Calculated properties

β-Zn₂BaP₂ by HSE06 → computed least direct gap 1.00 eV, computed band gap with spin-orbit coupling 0.53 eV
Na2Ti2Si2O9 (Pbcn) by HSE06 → computed least direct gap 5.16 eV, computed band gap with spin-orbit coupling 5.09 eV